| crystal | space group | method | remark | energy of the first plasmon for the polarisation of highest conductivity or averaged over polarisations [eV] |
|---|---|---|---|---|
| Th4CN3 | Pm-3m | r2SCAN, for the best-conducting or the mean polarisation | above a zero of ε1 at 2.22 eV that is too damped to count | 15.25 |